monoclinic HfO2 (space group P21/c), In on Hf's site next to N on O's site, charge +1, spin 1/2, on the O site with 3 Hf at a mean 2.08 Å, about C1 symmetry, nucleus: Hf with 7 O at 2.03 to 2.24 Å, 3.08 Å from the atom with the most spin by DD-PBE0 on HSE06 geometries => net spin on the atom (in its Voronoi cell) 0.010 electrons
4H-SiC (space group P63mc), vanadium dopant on a Si site paired with a Cl dopant on a C site, 4H polytype, charge +3, spin 1/2, on the quasi-cubic site of C and the quasi-cubic site of Si, about Cs symmetry, nucleus: V with 4 C at 1.88 to 2.22 Å, 1 Cl at 2.47 Å and 3 Si at 2.57 to 2.62 Å, part of the defect and with the most spin by PBEsol on HSE06 geometries => net spin on the atom (in its Voronoi cell) 0.823 electrons